DFT results

HSE06 + a hydrogenic model with r2SCAN's band mass gives the S_As defect in AlAs (remark: this method missed its lab check) a transition level above valence band (+1/0) of 2.05 eV and a transition level below conduction band (+1/0) of 0.04 eV.

HSE06 on r2SCAN geometries gives an In atom (bonded to 5 O at 2.05 to 2.28 Å) in amorphous In-Ga-Zn oxide (In:Ga:Zn = 5:1:6) (defect-free, quenched sample 3) (remark: such values missed their lab check, which had only other elements; a learned potential made the glass) a quadrupole coupling C_Q of ¹¹⁵In of 135 MHz.